DFT (r2SCAN) gives a Zn atom (bonded to 4 O and 1 H; to 4 O without the defect; 1.73 Å from the defect) at interstitial H (charge -1; as H on metal; nearest metals Zn at 1.6 Å, Zn at 1.7 Å, Ga at 2.7 Å, Zn at 3.1 Å and In at 3.1 Å) in amorphous InGaZnO4 with a low mass density of 5.24 g cm⁻³ (remark: such values missed their lab check; a learned potential made the glass; usually not the lowest form at this charge) a ⁶⁷Zn NMR quadrupolar coupling parameter C_Q of 14.0 MHz and a ηQ of 0.87. LC-ωPBE-D3(BJ)/SMD//B3LYP-D4 gives H2PO4⁻-assisted hydrolysis of the Si–N bond in Si(OH)3-N(SiH3)2 (a silicon nitride cluster model) in aqueous solution (with 3 extra explicit water molecules and 1 M etchant, via an associative route) (remark: this method missed its lab check; ωB97M-V's Si-N barriers are far below those from measured etch rates) a Gibbs energy of activation at 25 °C taken as the largest increase from the reactants or any preceding minimum of 81.2 kJ/mol and a base-10 logarithm of the per-bond Eyring rate in s⁻¹ at 25 °C and an etchant concentration of 1 mol L⁻¹ of -1.4. rev-vdW-DF2 predicts that Mo(NH2)Cp2 adsorbed on Mo/N-terminated β-Mo2N(001) has a longest carbon-carbon bond length in the adsorbate of 1.50 Å, a longest intra-adsorbate C-H bond length of 1.16 Å and a Mo–N bond distance in the adsorbate of 2.16 Å. r2SCAN+rVV10 gives the reaction [C4H10O3P]* + Mo(cht)(CO)3 → [C4H10O3P]Mo(cht)(CO)2* + CO (Mo(cht)(CO)3 = tricarbonyl(cycloheptatriene)molybdenum) at a full inhibitor layer of butylphosphonic acid (bound by BuPO3H2 → PC4H10O3* + ½ H2; 5.6 per nm²), less one molecule per cell, on bare (100) face of TiN (1.78 nm² periodic slab model) (remark: not checked against measurements; a higher saddle may lie on the way; a spectator ligand has slipped on or left its metal; its electronic state is in doubt) an activation barrier relative to the adsorbed state of 3.40 eV. DFT (PBEsol) gives wurtzite AlN with 16.7% Lu on the cation sublattice ((0001) film, equibiaxial strain +1%, one SQS realization, cell contents Al40Lu8N48) (remark: the same calculation in r2SCAN+rVV10 missed its lab check) an optical dielectric constant normal to the c-axis of 5.06 and an ion-clamped dielectric constant parallel to c of 5.28. transition-state theory on r2SCAN+rVV10 gives HfCl4 adsorbed on a full inhibitor layer of (dimethylamino)trimethylsilane (bound by SiMe3(NMe2) + H* → SiC3H9* + C2H7N; 2.5 per nm²), less one molecule per cell, on amorphous HfO2 with 6.7 OH per nm² (1.19 nm² cell) (remark: not checked against measurements; one patch of a glass that a learned potential made; with estimated vibrations) a kB T² d ln k_des/dT for molecular desorption at 250 °C of 2.39 eV, a log10 of the prefactor of molecular desorption in s⁻¹ at 250 °C of 18.2, a base-10 logarithm of the rate constant for desorption of the intact molecule in s⁻¹ at 150 °C of -10.3, a base-10 logarithm of the rate constant for desorption of the intact molecule in s⁻¹ at 250 °C of -4.9 and a base-10 logarithm of the rate constant for desorption of the intact molecule in s⁻¹ at 350 °C of -1.2. r2SCAN-D4//ωB97X-D3(BJ) gives the gas-phase reaction e + GeBr4 → GeBr3 + Br⁺ + 2e (remark: not checked against measurements) a reaction threshold energy from thermochemistry at 0 K of 14.80 eV. r2SCAN + transition-state theory with r2SCAN vibrations predicts that the Al vacancy on Al/Au-terminated P21/m AuAl(10-1) (ideal cut, lowest-energy termination, cell with β = 92°) (remark: this method missed its lab check on pure metals' adatoms; a lower path may exist; a lower form of the defect may exist; may depend on the cell's size; this ideal face wouldn't be stable in equilibrium) has a base-10 logarithm of the defect diffusion coefficient (cm²/s) parallel to [010] at 300 °C of -5.8, a lg(δD) for surface mass transport parallel to [010], δD in cm³/s, T = 100 °C, stoichiometric crystal of -24.9, a lg(δD) for surface mass transport parallel to [010], δD in cm³/s, T = 300 °C, stoichiometric crystal of -19.6 and a lg(δD) for surface mass transport parallel to [010], δD in cm³/s, T = 400 °C, stoichiometric crystal of -18.1. ωB97M-V//ωB97X-D3(BJ) predicts that the gas-phase ion-pair formation e⁻ + SnMe3(SMe) → SnMe2(SMe)⁺ + CH3⁻ + e⁻ (remark: not checked against measurements) has a reaction threshold energy from thermochemistry at 0 K of 9.17 eV. r2SCAN+rVV10 gives the reaction C6H5S* + H* → PhSH at a full inhibitor layer of benzenethiol (bound by PhSH + NH2* → C6H5S* + NH3; 3.4 per nm²) on a-Si3N4 with 4.3 NH2/nm² and 4.3 NH/nm² (1.16 nm² periodic slab model) (remark: this method missed its lab check on layers' densities and losses; its edge-sharing tetrahedra may be unusually reactive; one patch of a glass that a learned potential made; the slab has a lower form) a reaction energy to the adsorbed products of 2.99 eV, an energy change of reaction, with the gaseous product released from the surface of 3.82 eV and an E_des of the gaseous product of 0.83 eV. ωB97M-V//ωB97X-D3(BJ) gives the gas-phase dissociative ionization e⁻ + LaCl3(NHMe2) → LaCl2(NHMe2)⁺ + Cl + 2 e⁻ (remark: not checked against measurements) a reaction threshold energy from thermochemistry at 0 K of 10.67 eV. DFT (r2SCAN) gives an extra C atom in amorphous W2N (in one cell, at the highest saddle of the easiest endless path, with nearby atoms W 1.97, W 2.05, W 2.13, W 2.13, W 2.13 Å away) (remark: a learned potential made the glass; no mode is imaginary here, as the unstable one also moves the host) a vibration frequency of the softest of the three carbon modes in a static host of 372 cm-1, an intermediate of the three vibrational eigenfrequencies of the C atom in a static host of 636 cm-1 and a highest of the three C vibrational frequencies with host atoms fixed of 870 cm-1.